DFT results

formula & space group & system & method & remark & E_vac − E_CBM [eV] & experiment \\
\hline
ordered AlTe0.5Se0.375S0.125 & - & two-dimensional (2D) nanosheet & HSE06@PBE & doubtful & 3.4 & - \\
AsClTi & P3m1 & two-dimensional (2D) nanosheet, 2L & DFT (PBEsol) & doubtful & 4.6 & - \\
Ga3AlAs4 & P3m1 & (11-20) surface, 6.0 Å film & DFT-LDA & - & 4.6 & - \\
GeSb2STe3 & R3m & sheet, 1 layer & AM05 & doubtful & 4.2 & - \\
ordered InSe0.5S0.5 & Cm & two-dimensional (2D) nanosheet, 2L & PBE+D3(BJ) & doubtful & 4.7 & - \\
(010)-oriented Pb3S2Se surface & Immm & t_film = 6.0 Å & DFT (PBEsol) & - & 3.0 & - \\
(100)-oriented HgO4S surface & Pmn2_1 & t_film = 9.8 Å & DFT (r2SCAN) & - & 6.0 & - \\
(010)-oriented BiK2SbTe4 surface & C2/m & t_film = 6.7 Å & DFT (PBEsol) & - & 3.6 & - \\
(11-20)-oriented AuGe2SbTe5 surface & P3m1 & t_film = 4.2 Å & DFT (PBEsol) & - & 3.9 & - \\
hexagonal InGaO3 & P63/mmc & (10-10) surface, 5.8 Å film & DFT (PBEsol) & - & 5.0 & - \\
r-BN & R3m & sheet, 1 layer & DFT-LDA & - & 1.5 & BN (cubic, F-43m): electron affinity = -0.3 eV \\
(11-20)-oriented CaLi4MgSi2 surface & R3m & t_film = 6.7 Å & r2SCAN+D4 & - & 3.1 & - \\
(100)-oriented HInO2 surface & Pmn2_1 & t_film = 8.1 Å & revPBE+D3(BJ) & - & 4.3 & - \\
HfO2 & Pca21 & (100) surface, 5.3 Å film & DFT (PBE) & - & 3.1 & HfO2 (phase not stated): electron affinity = 2.7 eV \\
ordered AlSe0.5S0.5 & R3m & two-dimensional (2D) nanosheet, 4L & HSE06@PBE & doubtful & 3.8 & - \\
ordered Sn0.5Ge0.5Bi2Te4 & P-1 & two-dimensional (2D) nanosheet, 1-layer & HSE06@PBE & - & 4.2 & - \\